| Crystal | Case | Functional | Remark | In 3d5/2 BE shift (ref. In with 3 C neighbors in InMe3 gas) [eV] |
|---|---|---|---|---|
| gaseous triethylindium (InEt3) | In atom (bonded to 3 C), isolated molecule | PBEsol ΔSCF on r2SCAN+rVV10 geometries | its lab check passed, but lacked some of these elements | -0.38 |